Computed values

- hydroxylated (001) surface of monoclinic HfO2 with 7.6 bridging OH groups per nm², P atom (bonded to 3 H, and to Hf of the surface) of intact adsorbed PH3, coverage 0.95 per nm²: r²SCAN+rVV10 shortest P–H bond 1.41 Å, distance from P to its farthest bonded H neighbor 1.42 Å, distance from adsorbate P to the bonded surface Hf atom 2.96 Å, height h above the top non-H atom of the adsorbate-free slab 1.6 Å
- α-quartz SiO2, (S_O + As_Si) complex, in its lowest form at each charge: DD-r²SCAN (remark: the supercell may bias an open shell's anisotropy; not checked against measurements) lowest eigenvalue of the elastic dipole tensor in charge state 0 (positive for lattice expansion) 4.0 eV, intermediate eigenvalue of the elastic dipole tensor in charge state 0 (positive for lattice expansion) 6.6 eV, largest eigenvalue of the defect force-dipole tensor at charge 0 (positive when the defect expands the lattice) 10.9 eV